[vdW-DF2] Cl2 adsorbed on bare Cu(111), coverage 1.14 per nm², reacted: split into 2 × Cl (on Cu), 1 Cl-Cl bond opened: shortest bond from adsorbate Cl to surface Cu = 2.47 Å